Simulation summary

crystal & system & functional & remark & result \\
\hline
(101) surface of α-cristobalite SiO$_{2}$ with a single-silanol density of 4.9 nm⁻² & etch step (*O)3SiF + PF5(g) → (*O)2SiF2 + *OPF4 (PF5 breaking the Si-O back bond), cell area 1.63 nm² & rev-vdW-DF2//r²SCAN+rVV10 & not checked against measurements & adsorption energy before reaction (negative if bound) -0.24 eV; reaction energy (from the separated reactants to the product) 0.60 eV; reaction energy (from the separated reactants to the product, at the best site found) 0.54 eV \\
H-terminated Si(100)-(2×1), one H per dimer atom & etch step (*Si)2SiF2 + HF(g) → (*Si)SiF3 + *SiH (HF breaking the Si-Si back bond; once the site has reacted with 1 HF), 1.18 nm² supercell & HSE06-D3(BJ)//r²SCAN+rVV10 & not checked against measurements & adsorption energy before reaction (negative if bound) -0.25 eV; reaction energy (from the separated reactants to the product) -1.06 eV \\
mixed-dimer (2×4) reconstruction of clean InP(001) & reaction AsH2C(CH3)3(g) → AsHC(CH3)3* + H* (dissociative adsorption; AsHC(CH3)3 goes to the In atom and H to the P atom) at the two atoms of one dimer (bare In and bare P), 2.77 nm² supercell & r²SCAN+rVV10 & not checked against measurements & adsorption energy before reaction (negative if bound) -0.91 eV; reaction energy (from the separated reactants to the product) -1.14 eV \\
clean GaAs(001) beta2(2x4) & reaction Zn(CH3)2(g) → ZnCH3* + CH3* (dissociative adsorption) at the two atoms of one dimer (bare As and bare As), top-layer dimer, 2.55 nm² cell & HSE06-D3(BJ)//r²SCAN+rVV10 & not checked against measurements & adsorption energy before reaction (negative if bound) -0.57 eV; reaction energy (from the separated reactants to the product) -0.91 eV \\
fluorinated monoclinic HfO2(-111), with 18.3 F per nm² & ligand transfer F* + SiCl4 → Cl* + SiFCl3, which hands Cl to a top Hf atom (originally bonded to 5 F and 3 O; already with 2 Cl in place of as many F; already 2.8 Å from its original site), 1.31 nm² cell & RPBE//r²SCAN+rVV10 & not checked against measurements; the starting surface has a lower form; the surface is metastable, as it has a lower form & adsorption energy before reaction (negative if bound) 0.82 eV; reaction energy (from the separated reactants to the adsorbed products, before desorption) 0.35 eV; reaction energy (from the separated reactants to the separated products, in the surface's lowest form found) -0.15 eV \\
clean Ge(001)-2×1, with its top layer of Si & reaction SiH3CH3(g) → SiH2CH3* + H* (dissociative adsorption) at the two atoms of one dimer (bare Si and bare Si), 2.56 nm² cell & HSE06-D3(BJ)//r²SCAN+rVV10 & not checked against measurements & adsorption energy before reaction (negative if bound) -0.71 eV; reaction energy (from the separated reactants to the product) -2.41 eV \\
otherwise H-passivated 4H-SiC(0001) & reaction H(g) + CH3* → CH4(g) (abstraction by a radical) at a surface Si atom, neighbouring Si capped by H, 0.98 nm² simulation cell & r²SCAN+rVV10 & not checked against measurements & adsorption energy before reaction (negative if bound) -0.03 eV; reaction energy (from the separated reactants to the separated products) -0.93 eV; reaction energy (from the separated reactants to the adsorbed products, before desorption) -1.03 eV; desorption energy of the gaseous product 0.10 eV \\
NH$_{2}$/NH-terminated β-Si$_{3}$N$_{4}$(0001) (6.0 NH$_{2}$/nm², 6.0 NH/nm²) & etch step (*N)2(*NH)SiBr + HF(g) → (*N)2SiBrF···*NH2 (HF adding across the Si-N back bond (to *NH)), cell area 1.50 nm² & r²SCAN+rVV10 & not checked against measurements & adsorption energy before reaction (negative if bound) -0.74 eV \\